First-principles data

crystal & case & method & remark & homogeneous-switching coercive field from the path's steepest slope, forward [MV/cm] & intrinsic coercive field from max. dE/dP along the path, backward switching [MV/cm] \\
\hline
polar o-Hf0.5Zr0.5O2 with 3.12% of the cations replaced by Be and 1.56% of the O sites left vacant as compensation & (111) layer under equibiaxial strain of -2%, one Zr16Hf15BeO63 special quasi-random cell, domain-wall-free switching with interchange of spacer and polar sublayers & PBEsol & the same calculation in r2SCAN+rVV10 missed its lab check; real films switch at far lower fields & 9.4 & 5.9 \\
polar orthorhombic (Pca21) ZrO2 with N on 3.12% of the anion sites and compensating vacancies on 1.56% of the O sites & (111) film at +2% biaxial strain, Zr32O61N2 cell, uniform polarization reversal with oxygen crossing the cation planes, through Pbcm & PBEsol & the same calculation in r2SCAN+rVV10 missed its lab check; real films switch at far lower fields & 15.9 & 15.0 \\
polar o-HfO2 with 6.25% of the cations replaced by Nd and 1.56% of the O sites left vacant as compensation & (111) thin film, in-plane biaxial strain -2%, one Hf30Nd2O63 quasirandom supercell, homogeneous ferroelectric switching along the Pbcm path in which O²⁻ penetrates the cation planes & r2SCAN+rVV10 & this method missed its lab check; real films switch at far lower fields & 15.4 & 16.4 \\
wurtzite Al0.75Sc0.25N:C,O (2.08% C and 2.08% O on an anion-site basis) & zero stress, single Al36Sc12CN46O SQS, homogeneous polarization switching via the nonpolar h-BN-like phase & r2SCAN & the same calculation in r2SCAN+rVV10 missed its lab check; real films switch at far lower fields & 17.4 & 16.9 \\